| Formula | Symmetry | Theory | Ionisation energy of a hydrogen-like donor [meV] | Effective Bohr radius of a hydrogenic donor [angstrom] | Effective static dielectric constant seen by a point charge |
|---|---|---|---|---|---|
| LiMg2Hf2TaN6 | Fddd | DFT-PBEsol | 0.4 | 155.4 | 108.7 |